Computed values

At the vdW-DF-cx level, Ba4Zn2BiSb3 (space group Cm) (remark: doubtful: it includes the strain energy of another functional's geometry) shows an energy of mixing ΔE_mix (reference states: Ba₂ZnBi₂ and Ba₂ZnSb₂, both in space group Cmc21) of -0.312 meV atom⁻¹.